DFT results

Formula; Theory; d(Ti–N) at the transition state for the bond being cleaved [angstrom]; Magnitude of the TS imaginary frequency with the slab atoms held fixed [1/cm]; net adsorbate charge at the transition state from Bader analysis [e]; Zero-point energy correction to the forward activation energy [eV]
reaction Ti(CH3CH(CH3)O)3(NH2)* → Ti(CH3CH(CH3)O)3* + NH2* on N/Ti-terminated TiN(100); rev-vdW-DF2; 4.23; 81; -0.84; -0.06